We ran r2SCAN+rVV10 on a free-standing (010) slab of nonpolar orthorhombic (Pbcn) Hf0.5Zr0.5O2 with 5 cation layers (indices in the a, b, c = 4.9, 5.7, 5.2 Å setting, Hf/Zr alternating plane by plane, adsorbate-free) (remark: not checked against measurements) and found that its surface energy (mean of both faces) is 1.59 J/m², its energy relative to the bulk monoclinic (P21/c) phase is 645.1 meV per cation, its energy of the crystal that it was cut from relative to the bulk monoclinic (P21/c) phase is 131.9 meV per cation and its magnitude of the difference between its faces' vacuum levels is 0.22 eV.

We ran r2SCAN on r2SCAN+rVV10 geometries on a free-standing ZrO2 slab (parent phase: antipolar orthorhombic Pbca, orientation: (010), cation layers: 6) (clean surfaces, biaxial strain ε = +3%, indices of the 10.1 × 5.3 × 5.1 Å bulk cell) (remark: not checked against measurements; it may have no barrier to the lower form; only metastable) and found that its surface energy (mean of both faces, relative to the equally strained crystal) is 1.39 J/m², its energy relative to the bulk monoclinic (P21/c) phase without strain is 496.4 meV per cation and its magnitude of the difference between its faces' vacuum levels is 0.00 eV.

We ran one-shot HSE06 on r2SCAN+rVV10 orbitals and geometries on an isolated slab with 8 metal-atom layers built from bulk ferroelectric Pca21 HfO2 in the (101) orientation (polar axis [001], coverage of 2 H2O per 36 Å² on each face, with 1 H⁺ per 36 Å² shifted from the positive face to the negative face) (remark: not checked against measurements) and found that its surface energy (mean of both faces, relative to the crystal and free H2O at 0 K) is 0.23 J/m², its energy relative to the bulk monoclinic (P21/c) phase and free H2O at 0 K is 136.7 meV per cation, its energy of the crystal that it was cut from relative to the bulk monoclinic (P21/c) phase is 71.9 meV per cation and its energy change from the bare film (per cell, taking up H2O, negative if favorable) is -7.736 eV.